Simulation summary

Task: estimate the HSE06 result for Zn on Al's site in wurtzite AlN [P63mc] (charge 0, spin 1/2, about C3v symmetry, nucleus: Al with 4 N at 1.87 to 1.90 Å, 1.9 Å from the atom with the most spin, mean of 3 alike).
Answer: ²⁷Al nuclear quadrupole coupling constant (NQCC) 4.86 MHz, EFG asymmetry (V_xx − V_yy)/V_zz 0.48, net spin within the atom's Voronoi cell -0.003 electrons, PAW-sphere s spin population of the atom -0.003 electrons, PAW-sphere p spin population of the atom -0.004 electrons and integrated d spin density inside the atomic PAW sphere 0.003 electrons

Q: What does r2SCAN+rVV10 give for the band of the bend of OH bonded to Hf and Zr (the higher in wavenumber of 2 such; one mode per cell) at the reacting site after the step O-H* + ZrCl4 → O-ZrCl3* + HCl on hydroxylated (-111) face of monoclinic-phase HfO2 with singly coordinated OH at 2.3 nm⁻² and bridging OH at 2.3 nm⁻² (slab model with a cell area of 1.3 nm²) (remark: not checked against measurements; the product may have lower forms)?
A: The infrared intensity I_⊥ (per cell, field perpendicular to the surface plane) is 68 km/mol.

Task: estimate the HSE06 on r2SCAN geometries result for an In atom (bonded to 6 O; 2.94 Å from the defect) at interstitial H (charge -1; as a hydroxyl; nearest metals Zn at 2.4 Å, Zn at 2.4 Å, Zn at 2.5 Å, Zn at 2.8 Å and In at 2.9 Å) in amorphous phase of In-Ga-Zn-O with 1:1:2 cation stoichiometry (remark: such values missed their lab check, which had only other elements; a learned potential made the glass; it may ionize in a larger cell; metals trap two of the electrons, and in HSE06 such forms are almost never as stable as charge +1; includes a lasting rearrangement of the glass).
Answer: ¹¹⁵In NQCC (C_Q) -266 MHz

Task: estimate the binary-encounter-Bethe (BEB) theory on G0W0 levels//ωB97X-D3(BJ) result for gaseous TaCl4(Me-amd) (name: tetrachloro(N,N'-dimethylacetamidinato)tantalum) (remark: not checked against measurements).
Answer: ⟨σ_ion v⟩ for Maxwellian electrons at kT_e = 2 eV 8.1e-16 m³/s, ⟨σ_ion v⟩ for Maxwellian electrons at kT_e = 3 eV 6.9e-15 m³/s, ⟨σ_ion v⟩ for Maxwellian electrons at kT_e = 5 eV 4.6e-14 m³/s and ⟨σ_ion v⟩ for Maxwellian electrons at kT_e = 10 eV 2.4e-13 m³/s

Q: What does r2SCAN+rVV10 give for the reaction As-As + HF → As-F + H-As of one molecule with one As-As bond in As2Se3 (amorphous) (at one 2.57 Å bond picked for a low transition state, with the attacked As bonded to 2 Se and 1 As, and the leaving As to 2 Se and 1 As at angles of 93° and 104° to the bond, with the molecule beside it, before it reacts) (remark: a learned potential made the glass)?
A: The distance d between the As at the site of attack and the leaving As is 2.56 Å, the distance between the attacked As and the F of the molecule is 5.64 Å, the distance d(F–H) between the molecule's F and the H being transferred is 0.96 Å and the distance of the transferred hydrogen atom from the leaving arsenic atom is 6.17 Å.

Task: estimate the r²SCAN result for a Zn atom (with a share of the trapped electrons; neighbours O at 1.97, 1.99 and 2.07 Å; nearest metal Zn at 2.51 Å; 1.59 Å from the defect) at an O vacancy (charge 0; the missing O was bonded to 4 Zn; nearest metals Zn at 1.6 Å, Zn at 1.8 Å, Zn at 1.8 Å, Zn at 2.2 Å and Zn at 2.7 Å) in amorphous In-Zn oxide (In:Zn = 1:5) (remark: such values missed their lab check; a learned potential made the glass; it may ionize in a larger cell).
Answer: ⁶⁷Zn quadrupolar coupling constant C_Q -21.5 MHz and electric-field-gradient (EFG) asymmetry η 0.48

Q: What does PBEsol on rescaled r2SCAN geometries give for F migration by the interstitial mechanism in V [Im-3m] (remark: not checked against measurements; run without spin, though r2SCAN would give the crystal moments)?
A: The migration energy for three-dimensional diffusion excluding zero-point energy is 0.67 eV and the activation energy for three-dimensional migration including r2SCAN zero-point energy is 0.66 eV.

Q: What does r²SCAN give for an interstitial H atom neighboring O at the S position (H_{i}–O_{S}) in 2H-molybdenum disulfide [P6_3/mmc] (2H polytype, at the measured lattice, charge 0, Cs symmetry, local vibrational mode: the 3rd highest of 4, a bend or wag of H across its bond to O)?
A: The Δω_harm (H→D at the defect) is -150.8 cm^-1, the harmonic frequency ratio r = ω(H)/ω(D) for deuterium substitution of the defect's hydrogen is 1.293 and the ν_harm(¹⁸O) − ν_harm(¹⁶O) for isotopic substitution of the defect O is -6.1 cm^-1.